Simulation summary

* Ag(001)/Al-terminated Ti2AlN(0001) interface: r²SCAN+rVV10 interfacial cleavage energy 2.35 J m-2, work of adhesion W_ad (at most 2γ_metal) 2.35 J m-2, equilibrium contact angle 35 deg, vertical distance across the interface 2.09 angstrom